DFT results

hexagonal dysprosium orthogallate (space group P6₃cm, No. 185) by r²SCAN => shear modulus μ 81 GPa, modulus of elasticity in tension 210 GPa
hexagonal Zr₇Ni₄Pd₂₁ intermetallic (space group P6₃/mmc, No. 194) by r²SCAN => shear modulus μ 79 GPa, modulus of elasticity in tension 207 GPa
Li3Cu(C6H4O3N)4·4H2O (space group P1) by r²SCAN+D4 => shear modulus μ 9 GPa, modulus of elasticity in tension 23 GPa
HfOSe (space group P213) by r²SCAN => shear modulus μ 61 GPa, modulus of elasticity in tension 160 GPa
In3Ga4O9(AsO4) (space group R-3) by r²SCAN+rVV10 => shear modulus μ 59 GPa, modulus of elasticity in tension 155 GPa
monoclinic CoRuSbTe₃ (space group P2₁, No. 4) by r²SCAN+rVV10 => shear modulus μ 78 GPa, modulus of elasticity in tension 188 GPa
monoclinic CaNdAlTiO₆ (space group Pc, No. 7) by r²SCAN => shear modulus μ 114 GPa, modulus of elasticity in tension 286 GPa
rhombohedral (H₃O)HgF₃ (space group R-3, No. 148) by r²SCAN+rVV10 => shear modulus μ 9 GPa, modulus of elasticity in tension 26 GPa
triclinic Ca₄Ni₃V(P₂O₇)₄ (space group P1, No. 1) by r²SCAN+U => shear modulus μ 49 GPa, modulus of elasticity in tension 122 GPa
LaNb2Al4 (space group I4/mmm) by r²SCAN => shear modulus μ 57 GPa, modulus of elasticity in tension 144 GPa
triclinic Ca₁₀Ac₅P₄NI₂₀ (space group P1, No. 1) by r²SCAN => shear modulus μ 7 GPa, modulus of elasticity in tension 17 GPa
hexagonal zirconium ruthenium boride (ZrRuB) (space group P-62m, No. 189) by r²SCAN => shear modulus μ 151 GPa, modulus of elasticity in tension 373 GPa
rhombohedral CoGa(BO₃)₂ (space group R-3, No. 148) by r²SCAN => shear modulus μ 135 GPa, modulus of elasticity in tension 338 GPa
rhombohedral titanium niobium nitride (Ti₇Nb₂N₉) (space group R-3m, No. 166) by r²SCAN => shear modulus μ 200 GPa, modulus of elasticity in tension 493 GPa
IrPt8Zn2Al (space group P4/mmm) by r²SCAN => shear modulus μ 90 GPa, modulus of elasticity in tension 240 GPa
rhombohedral RbY₂Th₆Al₁₄Te₂ (space group R-3m, No. 166) by r²SCAN => shear modulus μ 45 GPa, modulus of elasticity in tension 111 GPa
monoclinic uranyl metaborate (space group C2/c, No. 15) by r²SCAN+rVV10 => shear modulus μ 36 GPa, modulus of elasticity in tension 89 GPa
La2Pb5Sn3 (space group Cmmm) by r²SCAN => shear modulus μ 17 GPa, modulus of elasticity in tension 46 GPa
orthorhombic lutetium indium silicide (Lu₂InSi₂) (space group Pbam, No. 55) by r²SCAN => shear modulus μ 44 GPa, modulus of elasticity in tension 112 GPa
trigonal RbBa₃V₂ReO₁₂ (space group P-3m1, No. 164) by r²SCAN => shear modulus μ 14 GPa, modulus of elasticity in tension 39 GPa
GaAl6Sb7 (space group R3) by r²SCAN+rVV10 => shear modulus μ 33 GPa, modulus of elasticity in tension 82 GPa
VO2 (space group Pbca) by r²SCAN => shear modulus μ 81 GPa, modulus of elasticity in tension 208 GPa
Zr2Al5Ge (space group Cmmm) by r²SCAN => shear modulus μ 93 GPa, modulus of elasticity in tension 219 GPa
Ti2IrTl (space group I4/mmm) by r²SCAN => shear modulus μ 54 GPa, modulus of elasticity in tension 142 GPa